Computed values

formula; space group; system; theory; remark; formation energy [eV/atom]
(BixB1−x)2Te3 (x = 0.9335); R-3m; randomly substituted solid solution; r²SCAN+rVV10; The cell didn't keep the structure that is given, since its atoms moved up to 1.2 Å from their sites, so its values are those of a distorted form; -0.2
monoclinic InRhCl6; C2; -; r²SCAN+rVV10; -; -1.2